Computed values

diamond cubic Si [Fd-3m], O–Pt defect pair (O_i–Pt_Si), charge +1, spin 1/2, about Cs symmetry, nucleus: Si with 4 Si at 2.35 to 2.37 Å, 6.03 Å from the atom with the most spin, mean of 2 alike by r2SCAN on HSE06 geometries (remark: probably depends on the cell's size; the isotropic part lacks core polarization) → ²⁹Si Fermi contact term -9.87 MHz, anisotropic part b of the silicon-29 hyperfine interaction (where A∥ = a + 2b) -2.75 MHz
gaseous PO2(OH), name: hydroxodioxophosphorus by PBE0-D3(BJ)//ωB97X-D3(BJ) (remark: not checked against measurements) → vertical ionization energy 12.27 eV, adiabatic IE 11.82 eV, EA_vert 0.37 eV, adiabatic EA 1.42 eV, anion VDE 2.73 eV
CuAl2 [I4/mcm], He trapped at a vacancy of Cu, He next to 10 Al and 3 Cu, one Al atom moved from its own site to a site of Cu by PBEsol on rescaled r2SCAN geometries (remark: not checked against measurements) → binding energy of interstitial helium to the vacancy excluding ZPE (positive for attraction) 0.48 eV, He–vacancy binding energy (relative to interstitial He, positive for attraction, with r2SCAN ZPE correction) 0.48 eV
clean Si(001)-2×1 with +1.5% in-plane biaxial strain, reaction C (adatom) + Si (top layer) → C (top layer) + Si (adatom) (an adatom's exchange into the top layer), 2.44 nm² cell by transition-state theory on RPBE//r2SCAN+rVV10 (remark: not checked against measurements; a bare dimer is flat rather than buckled in some state; on this stretched face a flat dimer may be lower) → log10 k (s⁻¹) for barrier crossing from the initial state of the path, 400 °C 7.5, log10 k (s⁻¹) for barrier crossing from the initial state of the path, 600 °C 8.8, log10 k (s⁻¹) for barrier crossing from the initial state of the path, 800 °C 9.6, log10 k (s⁻¹) for barrier crossing from the initial state of the path, 1000 °C 10.1
amorphous InGaZnO_x (In/Ga/Zn molar ratio 4/1/1), In atom (bonded to 5 O; 3.70 Å from the defect) at interstitial H (charge -1; as a hydroxyl; nearest metals Ga at 2.5 Å, Zn at 2.7 Å, In at 2.7 Å, Zn at 3.1 Å and In at 3.2 Å) by LAK on r2SCAN geometries (remark: such values missed their lab check, which had only other elements; a learned potential made the glass; it may ionize in a larger cell; metals trap two of the electrons, and in HSE06 such forms are almost never as stable as charge +1) → C_Q(¹¹⁵In) 83 MHz
hexagonal BN, Ni interstitial by r2SCAN+rVV10 → nearest-neighbour Ni–N distance, charge state +2 2.19 Å, nearest-neighbour Ni–N distance, charge state +1 2.17 Å, nearest-neighbour Ni–N distance, charge state 0 1.95 Å, nearest-neighbour Ni–B distance, charge state -2 2.02 Å
HfZrO4 [Pc], Al on Hf's site next to N on O's site, an ordered alloy, in its lowest form at each charge by DD-r2SCAN (remark: not checked against measurements) → relaxation volume of the defect with charge +1, electron chemical potential at the VBM 1.6 Å3, relaxation volume for q = +1, EF at the CBM 3.8 Å3
gaseous CrCp2⁺, quartet, cation of: bis(cyclopentadienyl)chromium by ωB97X-D3(BJ) → chromium–carbon distance (centre to ligand) 2.198 Å, cyclopentadienyl–chromium–cyclopentadienyl angle 180 °